Simulation summary

crystal; case; method; remark; core-level C 1s binding-energy shift (relative to C bonded to H, 2 C and Ru in gaseous Ru(C6H6)(chd), 1.41, 1.42 and 2.24 Å from its heavy neighbours) [eV]; initial-state part of the C 1s shift (relative to C bonded to H, 2 C and Ru in gaseous Ru(C6H6)(chd), 1.41, 1.42 and 2.24 Å from its heavy neighbours) [eV]; final-state (screening) part of the C 1s shift (relative to C bonded to H, 2 C and Ru in gaseous Ru(C6H6)(chd), 1.41, 1.42 and 2.24 Å from its heavy neighbours) [eV]
(101) surface of α-cristobalite SiO₂ with a single-silanol density of 4.9 nm⁻²; "C atom (in a molecule with no bond to the surface; bonded to H, 2 C and Ru; C-C 1.41 to 1.42 Å, C-Ru 2.22 Å; one of 6 alike) of intact adsorbed (benzene)(1,3-cyclohexadiene)ruthenium, θ = 0.61 nm⁻²"; r2SCAN ΔSCF on r2SCAN+rVV10 geometries; not checked against measurements; 0.10; 0.60; -0.50